First-principles data

r²SCAN+rVV10 predicts that the sodium copper telluride Na2CuTe2 (space group Cmce) has a density of 4.85 g/cm³, an energy above competing phases of 53 meV/atom and a cohesive energy of 2.93 eV/atom.

r²SCAN+U predicts that CrOsF8 (space group C2/m) has a density of 5.24 g/cm³.